Computed values

detachment of the CCHCHCHCH ring from Mo(cyclo[CCHCHCHCH])(CO)₂(NO)* on Mo(321), with the ring and Mo(CO)₂(NO) both remaining adsorbed was studied in optB88-vdW//rev-vdW-DF2 (remark: the same calculation in rev-vdW-DF2 missed its lab check; the path may rise further; the barrier may be far too high, as the path may not begin at the reactant's lowest pose; only an estimate, as no saddle converged), where its forward activation barrier from the adsorbed reactant equals 1.82 eV.
SiBr₃N(CH₃)₂* dissociation to N(CH₃)₂* + SiBr₃* on Si-terminated MoSi₂(112) (tetragonal phase) was studied in RPBE//rev-vdW-DF2 (remark: only an estimate, as no saddle converged; the reactant is unbound in this method, so this means little), where its forward activation barrier from the adsorbed reactant equals 0.81 eV.
Al–ligand bond cleavage on Al-terminated γ-TiAl(110) (Al(CH₃CH(CH₂)CH₃)2Br* → Al(CH₃CH(CH₂)CH₃)Br* + CH₃CH(CH₂)CH₃*) was studied in rev-vdW-DF2 (remark: this method missed its lab check), where its forward activation barrier from the adsorbed reactant equals 0.09 eV and its E_a,app (from the gas-phase reactant) equals -1.46 eV.
Within rev-vdW-DF2, the surface reaction cyclo[CH₂CH₂CH₂CH₂CH₂CH₂](ads) → cyclo[CH₂CH₂CH₂CH₂CH₂CH](ads) + H(ads) on Ru(0001) (remark: this method missed its lab check) is found to have a forward activation barrier from the adsorbed reactant of 0.67 eV and an E_a,app (from the gas-phase reactant) of -0.04 eV.
Within rev-vdW-DF2, loss of one F atom from adsorbed TiF₄ to the surface, forming TiF₃* and F*, on Si-terminated TiSi₂ (C54) (111) (remark: this method missed its lab check; an earlier saddle may be higher) is found to have a forward activation barrier from the adsorbed reactant of 0.17 eV and an E_a,app (from the gas-phase reactant) of -0.05 eV.
the dissociation of adsorbed NBN into adsorbed BN and N on Ir(111) was studied in rev-vdW-DF2 (remark: this method missed its lab check), where its forward activation barrier from the adsorbed reactant equals 0.92 eV.
the reaction CH2N* → HCN* + H* on Al/Sc-terminated Al3Sc(111) was studied in rev-vdW-DF2 (remark: this method missed its lab check), where its forward activation barrier from the adsorbed reactant equals 1.00 eV.
the bond-breaking step that turns adsorbed CCNH into adsorbed CCN plus hydrogen adatom on Ni/Si-terminated NiSi(111) was studied in r2SCAN+rVV10//rev-vdW-DF2 (remark: the same calculation in rev-vdW-DF2 missed its lab check), where its forward activation barrier from the adsorbed reactant equals 1.47 eV.
Within r2SCAN+rVV10//rev-vdW-DF2, I loss from TiI₄* to give TiI₃* and I* on the Si-terminated (210) facet of TiSi (axis convention b < c < a) (remark: the same calculation in rev-vdW-DF2 missed its lab check) is found to have a forward activation barrier from the adsorbed reactant of 0.02 eV and an E_a,app (from the gas-phase reactant) of -3.05 eV.
the reaction CCHCO* → CHC* + CO* on Rh(211) was studied in r2SCAN+rVV10//rev-vdW-DF2 (remark: the same calculation in rev-vdW-DF2 missed its lab check; the slab's lower magnetic state isn't used), where its forward activation barrier from the adsorbed reactant equals 0.41 eV.
the reaction COH* → OH* + C* on N-terminated ε-TaN(10-11) was studied in r2SCAN+rVV10//rev-vdW-DF2 (remark: the same calculation in rev-vdW-DF2 missed its lab check), where its forward activation barrier from the adsorbed reactant equals 0.78 eV.
Ti(HI)NI₂* → TiNI₂* + HI* on N/Ti-terminated TiN(100) was studied in rev-vdW-DF2 (remark: this method missed its lab check; a bond is so stretched that an adsorbate may be little more than its pieces), where its forward activation barrier from the adsorbed reactant equals 0.22 eV.